Calculated properties

1. rhombohedral perovskite GaLaO3, +1.5% (0001) biaxial strain, out-of-plane dimension fixed: PET-OMAD-S (machine-learned potential) lowest optical phonon at the zone centre (negative if imaginary) -46.25 cm⁻¹
2. BiKS2 (#166), in the TlBiS2 lattice: revPBE lowest optical phonon at the zone centre (negative if imaginary) 68.01 cm⁻¹